Calculated properties

With DFT-r2SCAN, we obtain for GaFe5 in C2/m, #12 a minimum first-shell distance around Fe of 2.432 Å and a maximum distance from Fe to its first-shell neighbors of 2.971 Å.